Calculated properties

PBEsol predicts that ScAlO3 [C2/m] (remark: doubtful: it includes the strain energy of another functional's geometry) has an enthalpy of formation of -3.27 eV per atom.
revTPSS predicts that Cu2In2SSe3 [C2, No. 5] (remark: doubtful: it includes the strain energy of another functional's geometry) has an enthalpy of formation of -0.34 eV per atom.
PBEsol gives Nb4CrN5 [I4/mmm, No. 139] (remark: not the ground state) an enthalpy of formation of -1.04 eV per atom.
PBE gives Ca4Hf3ZrS12 [Pm, No. 6] (remark: doubtful: it includes the strain energy of another functional's geometry) an enthalpy of formation of -1.84 eV per atom.
PBEsol predicts that Sr2N [R-3m, No. 166] has an enthalpy of formation of -0.65 eV per atom.
LDA predicts that Ta3W3C5 [Cm, No. 8] (remark: doubtful: it includes the strain energy of another functional's geometry) has an enthalpy of formation of -0.30 eV per atom.
SevenNet-0 (machine-learned potential) predicts that BaSrZr2O6 [Fm-3m, No. 225] has an enthalpy of formation of -3.24 eV per atom.
LDA predicts that NbSnS3Se [P3m1] (remark: doubtful: it includes the strain energy of another functional's geometry) has an enthalpy of formation of -0.72 eV per atom.
SevenNet-l3i5 (machine-learned potential) gives Nb2MoCo9 [R3m, No. 160] an enthalpy of formation of -0.15 eV per atom.
PBEsol gives Fe2Co3Ni3 [P4mm, No. 99] an enthalpy of formation of -0.04 eV per atom.
revPBE predicts that Na2VBiO6 [R3, No. 146] has an enthalpy of formation of -1.57 eV per atom.
PBEsol predicts that PtNiGe2 [Pmc2_1, No. 26] has an enthalpy of formation of -0.44 eV per atom.
MACE-MPA-0 (machine-learned potential) gives InSc2AlO6 [Cm, No. 8] an enthalpy of formation of -2.97 eV per atom.
r²SCAN predicts that GaAl5AsP5 [Cm] (remark: doubtful: it includes the strain energy of another functional's geometry) has an enthalpy of formation of -0.33 eV per atom.
LDA gives Ge2Sn3SiN8 [Pm] (remark: doubtful: it includes the strain energy of another functional's geometry) an enthalpy of formation of -0.37 eV per atom.
PBE+D3 gives KHS [P2_1/m, No. 11] (remark: doubtful: it includes the strain energy of another functional's geometry) an enthalpy of formation of -0.87 eV per atom. In experiments on KHS (R-3m), the formation enthalpy is -0.914 eV/atom (298 K).
vdW-DF-cx gives pyrite-type PtBi2 [Pa-3, No. 205] (remark: doubtful: it includes the strain energy of another functional's geometry) an enthalpy of formation of -0.16 eV per atom.
PBE+D3(BJ) gives Mg6P2SbAs [C2/m, No. 12] an enthalpy of formation of -0.40 eV per atom.
PBEsol gives BaSrZrSnO6 [P42/mmc] an enthalpy of formation of -2.88 eV per atom.
PBEsol gives Ga2InPAs2 [I-4m2, No. 119] an enthalpy of formation of -0.27 eV per atom.
SevenNet-0 (machine-learned potential) predicts that Ca3GeO [Imma] has an enthalpy of formation of -1.60 eV per atom.
SCAN predicts that AlSb [F-43m] has an enthalpy of formation of -0.21 eV per atom. Experiment gives it a formation enthalpy of -50.4 kJ/mol (298 K).
optB88-vdW gives SnGeSi10 [Pm, No. 6] (remark: doubtful: it includes the strain energy of another functional's geometry) an enthalpy of formation of 0.07 eV per atom.
PBE predicts that Al4SbAs3 [P-43m, No. 215] has an enthalpy of formation of -0.38 eV per atom.